Computed values

| Formula | System | Method | Remark | Result |
|---|---|---|---|---|
| gaseous MoBr2(CO)3 | name: dibromotricarbonylmolybdenum | ωB97M-V//ωB97X-D3(BJ) | a ground state's spin is unsure | Mo 4d character of the orbital vacated on vertical ionization 52 %; Br 4p character of the orbital vacated on vertical ionization 28 %; O 2p character of the orbital vacated on vertical ionization 11 %; C 2p character of the orbital vacated on vertical ionization 6 %; √⟨r²⟩ of the orbital emptied upon vertical ionization 2.0 Å |
| gaseous MoCl4(NEt2) | name: tetrachloro(diethylamido)molybdenum | ωB97M-V//ωB97X-D3(BJ) | - | Mo 4d character of the orbital vacated on vertical ionization 63 %; Cl 3p character of the orbital vacated on vertical ionization 34 %; √⟨r²⟩ of the orbital emptied upon vertical ionization 1.7 Å |
| gaseous MoClI | name: chloroiodomolybdenum | ωB97M-V//ωB97X-D3(BJ) | - | Mo 4d character of the orbital vacated on vertical ionization 56 %; I 5p character of the orbital vacated on vertical ionization 31 %; Cl 3p character of the orbital vacated on vertical ionization 12 %; √⟨r²⟩ of the orbital emptied upon vertical ionization 1.9 Å |
| gaseous Mo(C6H6)(CO)2 | name: (benzene)dicarbonylmolybdenum | ωB97M-V//ωB97X-D3(BJ) | - | Mo 4d character of the orbital vacated on vertical ionization 74 %; C 2p character of the orbital vacated on vertical ionization 12 %; O 2p character of the orbital vacated on vertical ionization 10 %; √⟨r²⟩ of the orbital emptied upon vertical ionization 1.7 Å |
| gaseous Mo(EtCp)(CO) | name: carbonyl(ethylcyclopentadienyl)molybdenum | ωB97M-V//ωB97X-D3(BJ) | - | Mo 4d character of the orbital vacated on vertical ionization 71 %; C 2p character of the orbital vacated on vertical ionization 15 %; O 2p character of the orbital vacated on vertical ionization 11 %; √⟨r²⟩ of the orbital emptied upon vertical ionization 1.7 Å |
| gaseous MoF3Cl | name: chlorotrifluoromolybdenum | ωB97M-V//ωB97X-D3(BJ) | - | Mo 4d character of the orbital vacated on vertical ionization 63 %; F 2p character of the orbital vacated on vertical ionization 18 %; Cl 3p character of the orbital vacated on vertical ionization 14 %; fraction of the vertically ionized orbital outside the occupied free-atom shells 5 %; √⟨r²⟩ of the orbital emptied upon vertical ionization 1.4 Å |
| gaseous Mo(PF3)2 | name: bis(trifluorophosphine)molybdenum | ωB97M-V//ωB97X-D3(BJ) | a ground state's spin is unsure | Mo 4d character of the orbital vacated on vertical ionization 78 %; P 3p character of the orbital vacated on vertical ionization 11 %; F 2p character of the orbital vacated on vertical ionization 6 %; √⟨r²⟩ of the orbital emptied upon vertical ionization 1.5 Å |
| gaseous MoCl2(NH2) | name: amidodichloromolybdenum | ωB97M-V//ωB97X-D3(BJ) | - | Mo 4d character of the orbital vacated on vertical ionization 70 %; Cl 3p character of the orbital vacated on vertical ionization 28 %; √⟨r²⟩ of the orbital emptied upon vertical ionization 1.6 Å |